TaPrNaKO5 in P4/nmm by HSE => high-frequency relative permittivity 3.11, refraction index 1.76, optical birefringence 0.044, reflectivity below the band gap 0.076, α_e 13.6 Å³ per formula unit
Sn2SeS in Pmc21 by r2SCAN and r2SCAN+rVV10 => high-frequency relative permittivity 13.9, ionic contribution to the dielectric constant 16.1, refraction index 3.72, optical birefringence 0.252, reflectivity below the band gap 0.332, α_e 20.1 Å³ per formula unit
CsHS2O7 in P-1 by HSE => high-frequency relative permittivity 2.18, refraction index 1.48, optical birefringence 0.042, reflectivity below the band gap 0.037, α_e 11.9 Å³ per formula unit
CuNaK2F6 in Fm-3m by r2SCAN and HSE06 => high-frequency relative permittivity 2.26, ionic contribution to the dielectric constant 4.25, refraction index 1.50, optical birefringence 0.000, reflectivity below the band gap 0.041, α_e 9.71 Å³ per formula unit
Ti4Sr3BaO12 in I4mm by r²SCAN (remark: has imaginary modes) => high-frequency relative permittivity 5.52, refraction index 2.35, optical birefringence 0.072, reflectivity below the band gap 0.162, α_e 35.0 Å³ per formula unit, frequency of the highest polar LO mode 792 cm⁻¹
SrLi4N2 in I4_1/amd by HSE => high-frequency relative permittivity 5.12, refraction index 2.26, optical birefringence 0.111, reflectivity below the band gap 0.150, α_e 13.4 Å³ per formula unit
LiSbO3 in Pnna by r²SCAN => high-frequency relative permittivity 3.55, ionic contribution to the dielectric constant 8.55, refraction index 1.88, optical birefringence 0.129, reflectivity below the band gap 0.094, α_e 5.94 Å³ per formula unit
Ba3SrSi2 in Pmc21 by r²SCAN => high-frequency relative permittivity 15.2, ionic contribution to the dielectric constant 14.9, refraction index 3.90, optical birefringence 0.141, reflectivity below the band gap 0.350, α_e 44.3 Å³ per formula unit
GaInZnTe3S in P1 by HSE => high-frequency relative permittivity 7.58, refraction index 2.75, optical birefringence 0.087, reflectivity below the band gap 0.218, α_e 33.9 Å³ per formula unit
MoTeO6 in R-3 by HSE => high-frequency relative permittivity 5.64, refraction index 2.37, optical birefringence 0.063, reflectivity below the band gap 0.166, α_e 14.0 Å³ per formula unit
VTiLa2S6 in P2_1/c by HSE => high-frequency relative permittivity 9.12, refraction index 3.02, optical birefringence 0.140, reflectivity below the band gap 0.252, α_e 36.8 Å³ per formula unit
Bi2PrO4Cl in P4/mmm by r²SCAN => high-frequency relative permittivity 5.19, ionic contribution to the dielectric constant 27.2, refraction index 2.28, optical birefringence 0.172, reflectivity below the band gap 0.152, α_e 19.7 Å³ per formula unit